Calculations on Os2B3 (Imm2) with r2SCAN yield a mass per unit volume of 14.57 g/cc, an E_hull (compound itself excluded from the hull) of 529 meV atom⁻¹, a cohesive energy per atom of 6.71 eV atom⁻¹ and a DOS(E_F) of 0.39 per eV per atom. In the lab, Os2B3 (hexagonal, P63/mmc) shows a density of 14.48 g/cm³ (theoretical density from lattice).